[LC-ωPBE-D3(BJ)/SMD//B3LYP-D4] Si(OSiH₃)₃–CH₃ + HF₂⁻(aq) (Si–C cleavage, low-k SiCOH cluster model), 3 extra explicit H2O, [etchant] = 1 M, associative pathway (remark: this method missed its lab check): ΔG(separated reactants → reactant complex) at 25 °C = 35.1 kJ/mol, ΔG_TS1 relative to the sum of the isolated reactants (Si–F bond making, T = 25 °C) = 71.0 kJ/mol, Gibbs free energy change for forming the intermediate adduct from the separated reactants at 25 °C = 59.7 kJ/mol, relative free energy of TS2 at 25 °C (Si-C cleavage and H transfer, separated reactants taken as zero) = 167.6 kJ/mol, product-complex free energy at 25 °C, referenced to the free reactants = -72.7 kJ/mol
[r²SCAN on r²SCAN+rVV10 geometries] a-InGaZnO₄ with OH coverage of 6.9 nm⁻², adsorbed product of the step O-H* + Si(OEt)4 → O-Si(OEt)3* + EtOH, θ = 0.86 nm⁻² (remark: one small patch, and a learned potential made the glass; the surface is metastable, as it has a lower form; the product may have lower forms): ΔE_vac relative to the adsorbate-free surface = -0.10 eV
[r²SCAN-D4//ωB97X-D3(BJ)] gas-phase dissociative electron attachment e⁻ + AsMe2Ph → AsMePh + CH3⁻ (remark: not checked against measurements): thermodynamic threshold (T = 0 K) = 2.51 eV
[PBEsol on r²SCAN geometries] CdTe [F4̄3m], slip by 1/2[11̄0] on the (111) plane, shuffle set, 3% compressive strain normal to the slip plane, including work against the constant normal stress (remark: not checked against measurements): unstable stacking energy, atoms relaxed only perpendicular to the fault plane = 435 mJ/m²
[r²SCAN+rVV10] SiH2(NMe2)2 adsorbed on α-quartz SiO2(0001) with 9.7 geminal silanols per nm², coverage 0.70 per nm², intact: minimum H-bond length, surface O-H···N (H···acceptor distance) = 1.56 Å, largest change in Si–N bond distance upon adsorption = 0.057 Å, largest change in C–N bond distance upon adsorption = 0.025 Å, largest change in Si–H bond distance upon adsorption = -0.011 Å
[scalar-relativistic r²SCAN] two-atom system of uncharged In and Hf in free space, putative electronic ground state: highest occupied molecular orbital energy at a separation of 0.4 Å = -4.63 eV, highest occupied molecular orbital energy at a separation of 0.45 Å = -4.28 eV, highest occupied molecular orbital energy at a separation of 0.5 Å = -3.70 eV, highest occupied molecular orbital energy at a separation of 0.6 Å = -3.61 eV, highest occupied molecular orbital energy at a separation of 0.7 Å = -4.00 eV, highest occupied molecular orbital energy at a separation of 0.8 Å = -3.58 eV
[ωB97X-D3(BJ)] the gas-phase abstraction ScBr3 + SiH3 → ScBr2 + SiH3Br: ΔS of reaction at 1 bar and 298 K = -3.8 J/(mol K), zero-point energy correction to the reaction enthalpy = 8.8 kJ/mol
[RPBE//rev-vdW-DF2] dissociation of adsorbed CH₃NHC into adsorbed CH₂NHC and H on Ru(101̄1): Ea from the adsorbed reactant = 0.93 eV
[r²SCAN ΔSCF] amorphous Ga₂O₃ (a-Ga₂O₃), O atom (neighbours Ga at 1.90 Å (which has 4 O), Ga at 1.93 Å (5 O), Ga at 1.93 Å (4 O)), pristine, quenched model 2 (remark: not checked against measurements; a learned potential made the glass): O 1s core-level shift (CLS) from the mean O binding energy in the pristine film = 0.37 eV
[r²SCAN+rVV10] rutile TiO₂ supercell (8 formula units) with 1 Y and 1 Ta substituting for Ti atoms, most stable configuration found, cell and ions fully relaxed, Cm symmetry, ideal rutile axes (a ≤ b) (remark: not checked against measurements; the cell is polar, so this may be a frozen ferroelectric's response; undoped rutile TiO2 comes out much too soft; includes local shifts around the defects): ionic polarisation using formal charges = 4.2 μC/cm²
[scalar-relativistic r²SCAN] two-atom system of uncharged Al and Ru in free space, different orbitals for different spins, lowest state found: net number of unpaired electrons at 1.2 Å = 1, net number of unpaired electrons at 1.3 Å = 1, net number of unpaired electrons at 1.4 Å = 1, net number of unpaired electrons at 1.5 Å = 1, net number of unpaired electrons at 1.6 Å = 1
[r2SCAN] amorphous In-Ga-Zn oxide (In:Ga:Zn = 1:1:2), O atom (bonded to 1 In and 3 Zn; 2.66 Å from the defect) at an O vacancy holding one H (charge +1; as H on metal; the missing O was bonded to 2 In and 2 Zn; nearest metals In at 1.9 Å, Zn at 2.5 Å, In at 2.6 Å, Zn at 3.0 Å and Zn at 3.4 Å) (remark: not checked against measurements; a learned potential made the glass; without the cell's charged background, about 0.2 eV higher per unit of positive charge; with the core hole its sign may differ): initial-state chemical shift of the O 1s binding energy from its mean in the defect-free film = 0.47 eV, initial-state contribution to the O 1s binding energy shift, referenced to the same atom with no defect present = 0.03 eV